Simulation summary

| crystal | case | theory | remark | result |
|---|---|---|---|---|
| α-quartz SiO2(0001) with a geminal silanol density of 9.7 nm⁻² | surface O atom (bonded to Si, and to Hf of the adsorbate; 0.3 Å below the adsorbate-free surface's top heavy atom) beside the adsorbed product of the step O-H* + HfCl4 → O-HfCl3* + HCl, coverage 0.70 per nm² | r²SCAN ΔSCF on r²SCAN+rVV10 geometries | its lab check passed, but had no case like this; the product may have lower forms | core-level O 1s binding energy (from the vacuum level of the adsorbate-free surface, calibrated to one measured line) 537.20 eV; core-level O 1s binding-energy shift (relative to the substrate's own line) -0.80 eV; initial-state part of the O 1s shift (relative to the substrate's own line) -0.25 eV; final-state (screening) part of the O 1s shift (relative to the substrate's own line) -0.55 eV |
| bare Ru(0001) | reaction HfI4 → HfI3* + I* at a full inhibitor layer of acetic acid (bound by AcOH → C2H3O2* + ½ H2; 7.6 per nm²), 1.57 nm² cell, gas at 10 Pa | transition-state theory on rev-vdW-DF2//r²SCAN+rVV10 | not checked against measurements; from a constrained structure, not a true saddle; the inhibitors move aside, over an unknown barrier; the top may be a constrained point on the way into the layer; with estimated vibrations | Arrhenius activation energy of the reaction from the adsorbed state (250 °C) 1.38 eV; log10 of the rate constant of the reaction from the adsorbed state in s⁻¹ (250 °C) -0.3; log10 of the reverse rate constant in s⁻¹ (250 °C) -4.5; log10 of the reaction probability per collision (250 °C) -15.1 |
| SiMe3(NMe2) adsorbed on Si(110), with one H on each top Si atom | coverage 0.80 per nm², intact | ωB97M-V//r²SCAN+rVV10 | not checked against measurements | adsorption energy (negative if bound) -0.53 eV |
| Hf interstitial in a-Ta2N | relaxed from the largest voids, mean over sites | r2SCAN | a learned potential made the glass | Bader charge of Hf (at the easiest hop's saddle) 1.45 e; Bader volume of Hf (at the easiest hop's saddle) 14.1 Å³; magnetic moment of Hf (at the easiest hop's saddle) 0.0 μB; distance from Hf to its nearest atom (at the easiest hop's saddle) 2.13 Å |